Computed values

According to optB88-vdW//rev-vdW-DF2, C2H2* + O* → CHC* + OH* on Rh(100) (remark: not checked against measurements) has a reaction energy for separately adsorbed reactants and products of 0.11 eV.